Simulation summary

carbon (Fd-3m), Be_{C} center, spin-polarized, total moment 3 μB at charge state +1 and 2 μB at charge state 0 by HSE06 (remark: the spin is unsure; such energies were too low in their lab check) => Eem for electron capture at q = +1 (vertical, if radiative) 4.91 eV, vertical absorption energy for exciting a valence band electron to the defect at charge +1 0.38 eV
XeF2 adsorbed on an amorphous Si3N4 surface carrying 4.3 NH2 and 4.3 NH groups per nm², molecular adsorbate, areal density 0.86 nm⁻² by r2SCAN+rVV10 (remark: one small patch, and a learned potential made the glass; the surface is metastable, as it has a lower form; at best metastable, as a reacted form is lower in r2SCAN+rVV10) => distortion energy of the surface on adsorption 0.07 eV, adsorbate contribution to the deformation energy 0.01 eV, adsorbate-surface interaction energy E_int at the adsorbed geometry -0.58 eV, E_ads,nl (nonlocal dispersion part of the adsorption energy) -0.23 eV, ΔZPE_ads 0.01 eV, highest harmonic vibrational frequency of the adsorbate 520 1/cm
polar orthorhombic (Pca21) Hf0.5Zr0.5O2 with La on 6.25% of the cation sites, Ga on 6.25% of the cation sites and compensating vacancies on 3.12% of the O sites, stress-free, one quasi-random Hf14Zr14La2Ga2O62 cell, single domain, axis 1 the long one and 3 along the polarization as counted from fluorite by HSE06 (remark: not checked against measurements) => elastic modulus C44 81 GPa, elastic modulus C55 65 GPa, elastic modulus C66 96 GPa
free-standing brookite TiO2 nanosheet with (100) faces and 6 cation layers, reference cell for hkl: 9.2 × 5.4 × 5.1 Å, adsorbate loading per face: 3 HF per 28 Å² by HSE06 on r2SCAN+rVV10 geometries (remark: not checked against measurements; some molecules are loosely bound and turn easily; sensitive to the arrangement of H; the k-mesh can miss a band edge) => ionization energy averaged over both surfaces 8.95 eV, mean of the top- and bottom-surface EAs 4.86 eV, calculated Eg (counting any surface states) 4.09 eV
TiN(111) surface with 1 ML of NH at the lattice positions of the next N layer, reaction N-H* + MoO2Cl2 → N-MoOCl2(OH)*, supercell area 0.93 nm², p_gas = 10 Pa by transition-state theory on r2SCAN+rVV10 (remark: this method missed its lab check on sticking probabilities; crowded by its periodic images; the adsorbed molecule is an ion) => Arrhenius activation energy of the reaction from the adsorbed state at 250 °C 0.64 eV, log10(A / s⁻¹) for the reaction from the adsorbed state at 250 °C 12.0, log k (base 10, k in s⁻¹) for the surface reaction from the adsorbed state at 250 °C 5.8, log10 of the site-normalized forward reaction rate in s⁻¹ at 250 °C, treating the reaction as irreversible 3.8
bare (001) surface of C54-TiSi2, C atom (bonded to 3 H and Si; one of 2 alike) of intact adsorbed SiMe2(NMe2)2, coverage = 0.64/nm2 by r2SCAN ΔSCF on r2SCAN+rVV10 geometries (remark: its lab check passed, but had no case like this; the thin slab distorts; the surface is metastable, as it has a lower form; the hole is probably overscreened in this small cell) => BE(C 1s) relative to the Fermi edge with single-line experimental calibration 285.15 eV
CH3C(CH)NCHCHNC(CH)CH3 on the mixed aluminum/nickel-terminated NiAl (110) surface by rev-vdW-DF2 (remark: this method missed its lab check) => formation energy (gas-phase references: CH4, NH3, H2) 8.73 eV
amorphous HfO2 on monolayer MoS2, Hf atom (bonded to 6 O at 2.05 to 2.23 Å; 2.4 Å from the defect's centre; 5.5 Å into the amorphous HfO2 from the interface) at an O vacancy (charge +2; 6.1 Å into the amorphous HfO2 from the interface) in a stack by HSE06 on HSE06+D3(BJ) geometries (remark: one small model of the interface; includes a wider rearrangement of the stack) => IAO-derived net atomic charge q(Hf) in the ground state 1.60 e